SrNbO2N (space group P4mm) by r²SCAN → field gradient Vzz (N) -3.64 ×10²¹ V/m², field gradient's asymmetry (N) 0.00, quadrupole coupling size (N) 1.80 MHz, highest NQR line (N) 1.35 MHz
Pd12Au3Sb (space group P4/mmm) by r²SCAN → field gradient Vzz (Sb) -4.01 ×10²¹ V/m², field gradient's asymmetry (Sb) 0.00, quadrupole coupling size (Sb) 52.6 MHz, highest NQR line (Sb) 15.8 MHz
ZrNbNiP (space group P21/m) by r²SCAN → field gradient Vzz (P) 1.02 ×10²¹ V/m², field gradient's asymmetry (P) 0.01
Y2Ga (space group Pnma) by r²SCAN → field gradient Vzz (Ga) -1.35 ×10²¹ V/m², field gradient's asymmetry (Ga) 0.18, quadrupole coupling size (Ga) 5.59 MHz, highest NQR line (Ga) 2.81 MHz